First-principles data

alpha-Al₂O₃ in R3̄c, No. 167, C-vacancy pair (C_O–V_O), charge -1, spin 1/2, about C1 symmetry, nucleus: Al with 5 O at 1.89 to 2.08 Å and 1 C at 1.91 Å, 5.68 Å from the atom with the most spin; HSE; e²qQ/h of ²⁷Al -12.3 MHz; EFG asymmetry parameter η 0.28; net spin within the atom's Voronoi cell 0.036 electrons; integrated s spin density inside the atomic PAW sphere 0.012 electrons; p-orbital spin population in the atom's PAW sphere 0.012 electrons; integrated d spin density inside the atomic PAW sphere 0.004 electrons
AlN, interstitial N, charge +1, spin 1, about Cs symmetry, nucleus: Al with 4 N at 1.85 to 1.92 Å, 1.92 Å from the atom with the most spin; HSE; e²qQ/h of ²⁷Al 15.0 MHz; EFG asymmetry parameter η 0.20; net spin within the atom's Voronoi cell 0.035 electrons; integrated s spin density inside the atomic PAW sphere 0.005 electrons; p-orbital spin population in the atom's PAW sphere 0.013 electrons; integrated d spin density inside the atomic PAW sphere 0.011 electrons